compound & system & functional & remark & result \\
\hline
Pca2₁ Hf$_{0.5}$Zr$_{0.5}$O$_{2}$ with 6.25% Ti on the cation sites & (111) film at -3% biaxial strain, one quasi-random Hf15Zr15Ti2O64 cell, lowest unconstrained path found for polarization reversal in 32 formula units & r2SCAN & not checked against measurements; the path passes a structure below both polar states & activation barrier for ferroelectric switching 17.7 meV per formula unit \\
scandium-doped wurtzite AlN (4.17% of cation sites) & stress-free, one quasi-random Al46Sc2N48 cell, uniform polarization reversal through the layered hexagonal structure & r2SCAN & not checked against measurements & activation barrier for ferroelectric switching 213.7 meV per formula unit; ΔE(reversed − initial), same dopant site occupancy 0.0 meV per formula unit \\
ZrO$_{2}$:Sc (Pca2₁, 6.25% cation-site substitution, 1.56% of O sites vacant for charge balance) & (001) film at -3% biaxial strain, one quasi-random Zr30Sc2O63 cell, uniform polarization reversal with the polar and spacer layers swapping roles & r2SCAN+rVV10 & not checked against measurements & activation barrier for ferroelectric switching 41.9 meV per formula unit; ΔE(reversed − initial), same dopant site occupancy 20.0 meV per formula unit; spontaneous polarisation along c, taken as half the switched charge 58.2 μC/cm² \\
polar o-HfO$_{2}$ co-doped with cation-site La (3.12%) and anion-site F (1.56%) & stress-free, one quasi-random Hf31LaO63F cell, uniform polarization reversal with oxygen crossing the cation planes, through Pbcm & r2SCAN+rVV10 & not checked against measurements & activation barrier for ferroelectric switching 159.0 meV per formula unit; ΔE(reversed − initial), same dopant site occupancy -0.1 meV per formula unit; spontaneous polarisation along c, taken as half the switched charge 66.8 μC/cm² \\
Pca2₁ ZrO$_{2}$ with 6.25% Ge on the cation sites & (111) film at +2% biaxial strain, one quasi-random Zr30Ge2O64 cell, uniform polarization reversal with oxygen crossing the cation planes, through Pbcm & r2SCAN+rVV10 & not checked against measurements; the polar phase is strongly distorted & activation barrier for ferroelectric switching 185.0 meV per formula unit; ΔE(reversed − initial), same dopant site occupancy 9.1 meV per formula unit; spontaneous polarisation along c, taken as half the switched charge 83.3 μC/cm²; out-of-plane component of the spontaneous polarization (P$_{s}$) 47.5 μC/cm² \\
Pca2₁ HfO$_{2}$ with 12.5% Te on the cation sites & stress-free, one quasi-random Hf28Te4O64 cell, uniform polarization reversal through the tetragonal structure & PBEsol & not checked against measurements; the tetragonal structure is distorted & activation barrier for ferroelectric switching 105.8 meV per formula unit; ΔE(reversed − initial), same dopant site occupancy 1.5 meV per formula unit; spontaneous polarisation along c, taken as half the switched charge 44.9 μC/cm² \\
wurtzite Zn0.67Mg0.33O with Ti on 2.08% of the cation sites and compensating vacancies on 2.08% of the cation sites & stress-free, one quasi-random Zn30Mg16TiO48 cell, lowest unconstrained path found for polarization reversal in 48 formula units & PBEsol & not checked against measurements & activation barrier for ferroelectric switching 34.5 meV per formula unit \\
magnesium- and titanium-codoped wurtzite AlN, with 8.33% and 8.33% of cation sites occupied, respectively & (0001) film at -3% biaxial strain, one quasi-random Al40Mg4Ti4N48 cell, lowest unconstrained path found for polarization reversal in 48 formula units & LDA & not checked against measurements & activation barrier for ferroelectric switching 93.3 meV per formula unit \\
w-Al$_{0.75}$Sc$_{0.25}$N with 6.25% Ge and 2.08% compensating vacancies on the cation sublattice & stress-free, one quasi-random Al32Sc12Ge3N48 cell, lowest unconstrained path found for polarization reversal in 48 formula units & r2SCAN+rVV10 & not checked against measurements & activation barrier for ferroelectric switching 72.1 meV per formula unit \\
polar orthorhombic (Pca21) ZrO2 with Mg on 9.38% of the cation sites and compensating vacancies on 4.69% of the O sites & stress-free, one quasi-random Zr29Mg3O61 cell, uniform polarization reversal with oxygen crossing the cation planes, through Pbcm & PBEsol & not checked against measurements; a more distorted form of the stress-free polar phase is lower & activation barrier for ferroelectric switching 139.4 meV per formula unit; ΔE(reversed − initial), same dopant site occupancy 29.9 meV per formula unit; spontaneous polarisation along c, taken as half the switched charge 72.6 μC/cm² \\
zinc- and hafnium-codoped wurtzite GaN, with 8.33% and 8.33% of cation sites occupied, respectively & stress-free, one quasi-random Ga40Zn4Hf4N48 cell, uniform polarization reversal through the layered hexagonal structure & PBEsol & not checked against measurements & activation barrier for ferroelectric switching 344.7 meV per formula unit; ΔE(reversed − initial), same dopant site occupancy 0.7 meV per formula unit; spontaneous polarisation along c, taken as half the switched charge 127.3 μC/cm² \\
Gd,Ta-codoped polar orthorhombic HfO$_{2}$ (Pca2₁) with 3.12% Gd and 3.12% Ta on the cation sites & stress-free, one quasi-random Hf30GdTaO64 cell, lowest unconstrained path found for polarization reversal in 32 formula units & HSE06 on r2SCAN+rVV10 geometries & not checked against measurements & activation barrier for ferroelectric switching 68.0 meV per formula unit \\